We ran PBEsol on Pt2Co2SiTi3 (Pm) and found that its E_f is -0.67 eV atom⁻¹.
We ran PBE on InGa2As2P (P3m1) and found that its E_f is -0.31 eV atom⁻¹.
When FeCoAu (Pmm2) is calculated with SevenNet-l3i5 (machine-learned potential), the E_f is 0.13 eV atom⁻¹.
We ran PBE on Ti2NbRu4Al (R-3m) and found that its E_f is -0.69 eV atom⁻¹.
When GaAl2As2Sb (P3m1) is calculated with PBEsol+D3(BJ) (remark: doubtful: it includes the strain energy of another functional's geometry), the E_f is -0.18 eV atom⁻¹.
When hafnium dioxide (Pca2_1) is calculated with PBE (remark: doubtful: it includes the strain energy of another functional's geometry), the E_f is -3.59 eV atom⁻¹. In the lab, HfO2 (phase not stated) shows a formation enthalpy of -1110 kJ/mol.
We ran PBEsol on Sn2GeC (Pmm2) and found that its E_f is 0.60 eV atom⁻¹.
We ran PBE on Ag7Mg (P-6m2) and found that its E_f is -0.08 eV atom⁻¹.
We ran PBE+D3 on Ga6P5As (P3m1) and found that its E_f is -0.46 eV atom⁻¹.
When scandium orthotantalate (Cmmm) is calculated with LAK, the E_f is -3.53 eV atom⁻¹.
When V2PbGe (Pmmm) is calculated with PBEsol, the E_f is 0.35 eV atom⁻¹.
We ran rVV10 on La2Ag2Ti3O10 (I4/mmm) (remark: doubtful: it includes the strain energy of another functional's geometry) and found that its E_f is -2.83 eV atom⁻¹.
We ran LDA on TaVN2 (P3m1) (remark: doubtful: it includes the strain energy of another functional's geometry) and found that its E_f is -1.30 eV atom⁻¹.
We ran PBEsol on K6MnO4 (P6_3mc) (FM) and found that its E_f is -1.21 eV atom⁻¹.
We ran PBEsol+SOC on AuPdZn2 (Fm-3m) (remark: doubtful: it includes the strain energy of another functional's geometry) and found that its E_f is -0.37 eV atom⁻¹.
When Ba3SrO4 (Pm-3m) is calculated with PBE (remark: doubtful), the E_f is -2.54 eV atom⁻¹.
We ran PET-MAD-S 1.6 (machine-learned potential) on GaAl3AsSb3 (Cm) and found that its E_f is -0.31 eV atom⁻¹.
We ran PBE on InBAsSb (P3m1) and found that its E_f is 0.24 eV atom⁻¹.
We ran SCAN on Pb3HfTi2O9 (Cmmm) (remark: doubtful: it includes the strain energy of another functional's geometry) and found that its E_f is -2.66 eV atom⁻¹.
When W2S3Te (P-3m1) (P3m1 site ordering, fraction of unlike pairs = 5%) is calculated with r²SCAN (remark: doubtful: it includes the strain energy of another functional's geometry), the E_f is -0.62 eV atom⁻¹.
We ran PET-OMAD-S (machine-learned potential) on TaNb4P5 (R-3m) and found that its E_f is -0.66 eV atom⁻¹.
When Zn2SSe (Ima2) is calculated with PBEsol (remark: doubtful: it includes the strain energy of another functional's geometry), the E_f is -0.72 eV atom⁻¹.
When VSn3S8 (R-3m) is calculated with PBE, the E_f is -0.42 eV atom⁻¹.
When HfTiN2 (P-6m2) is calculated with PBEsol, the E_f is -1.79 eV atom⁻¹.
When SnSi2 (Imm2) is calculated with PBEsol (remark: doubtful: it includes the strain energy of another functional's geometry), the E_f is 0.12 eV atom⁻¹.
We ran PBE on Cd3SeTe2 (Imm2) (remark: doubtful: it includes the strain energy of another functional's geometry) and found that its E_f is -0.59 eV atom⁻¹.
We ran r2SCAN+rVV10 on Ti4O5 (I4/m) (remark: doubtful: it includes the strain energy of another functional's geometry) and found that its E_f is -3.03 eV atom⁻¹.
We ran PBE on Fe3GaO6 (R3) and found that its E_f is -1.38 eV atom⁻¹.
We ran PBE+D3(BJ) on Nb2S2SeTe (P3m1) and found that its E_f is -0.88 eV atom⁻¹.
We ran SevenNet-l3i5+D3(BJ) (machine-learned potential) on K2CdF2Cl2 (P4/mmm) and found that its E_f is -2.17 eV atom⁻¹.
When caesium germanium iodide (P4/mbm) is calculated with r2SCAN+rVV10 (remark: doubtful: it includes the strain energy of another functional's geometry), the E_f is -1.15 eV atom⁻¹.
When WVMo2S8 (P-6m2) is calculated with rev-vdW-DF2, the E_f is -1.02 eV atom⁻¹.